Computed values

crystal; symmetry; method; result
LiHfRhSn; F-43m; HSE06; theoretical band gap Eg 1.74 eV
MnCo4P; Cmcm; r2SCAN; min(E_non-FM) − EFM 57 meV per magnetic atom
VOF; P41212; r2SCAN+rVV10; "site magnetic moment (max.) 1.51 Bohr magnetons; magnetisation μ0M 0.72 T; min(E_non-FM) − EFM 37.2 meV per magnetic atom"
Li2PdSn; F-43m; r2SCAN; magnetic moment 0.00 μB per atom
TlCr3V2S8; Cm; r2SCAN; volume per atom 18.6 Å3/atom
CsYO2; P63/mmc; r2SCAN+rVV10; magnetic moment 0.00 μB per atom
BiAuS2; P21/m; r2SCAN+rVV10; magnetic moment 0.00 μB per atom
Tl3VO4; Imm2; r2SCAN; "calculated density 7.69 g cm⁻³; cohesive energy (E_coh) 4.46 eV atom⁻¹"